With HSE, we obtain for a neutral V vacancy in V3Mn (space group Pm-3n) (32-atom cell, V-rich) (remark: doubtful: it includes the strain energy of another functional's geometry) a formation energy of 2.77 eV.